First-principles data

According to HSE06, a Zr atom occupying a Hf lattice site adjacent to a Ta atom occupying a Hf lattice site (Zr<sub>Hf</sub>–Ta<sub>Hf</sub>) in baddeleyite-type hafnium(IV) oxide (Q = -1, S = 1, ~C1) has a total spin-up minus spin-down population of the Hf atoms of 0.16 electrons, a total spin-up minus spin-down population of the O atoms of 0.54 electrons, a total spin-up minus spin-down population of the Ta atoms of 1.24 electrons and a total spin-up minus spin-down population of the Zr atoms of 0.06 electrons.